Computed values

| Formula | Space group | Functional | Calculated electronic band gap [eV] |
|---|---|---|---|
| In4Al2SbAs5 | #156 | r2SCAN+D3(BJ) | 0.00 |
| ScCr2B6 | P6/mmm | BLYP+SOC | 0.00 |